Ti2SiPb (P-6m2) by r²SCAN (remark: doubtful: it includes the strain energy of another functional's geometry) -> formation energy per atom -0.20 eV/atom